ordered AlP0.75As0.25 [P-4m2, no. 115], -1.6% axial strain in the [100] direction by DFT-r2SCAN -> strain energy per atom 2.308 meV atom⁻¹, longitudinal stress in uniaxial tension (+) or compression (−) -2.201 GPa
ZrS2Br2 [C2/m, no. 12], (001) biaxial strain, ε = -1% by rVV10 -> strain energy per atom 1.360 meV atom⁻¹, avg. in-plane stress (+ = tension) -0.832 GPa
AlB4N5 [I-4, no. 82], (001) biaxial strain, ε = +3% by rSCAN -> strain energy per atom 24.27 meV atom⁻¹, avg. in-plane stress (+ = tension) 18.87 GPa
SrCu2O2 [I41/amd, no. 141], +2% axial strain in the [001] direction by rigid-ion Morse (force field) (remark: doubtful: it relaxed to a cell whose proportions differ from the given one's by over 8%) -> strain energy per atom 2.620 meV atom⁻¹, longitudinal stress in uniaxial tension (+) or compression (−) 2.998 GPa